First-principles data

Ba3O9Ti4 (R-3m) was studied in r2SCAN+rVV10, where its electronic DOS in a window of about ±0.4 eV centered on the Fermi energy equals 0.333 states/eV per atom, its spin polarization near the Fermi level equals 54.94 % and its maximum atom-resolved spin moment equals 0.702 μB.

Al4Ba2Ga3Ge (P-4m2) was studied in r2SCAN+rVV10, where its electronic DOS in a window of about ±0.4 eV centered on the Fermi energy equals 0.238 states/eV per atom.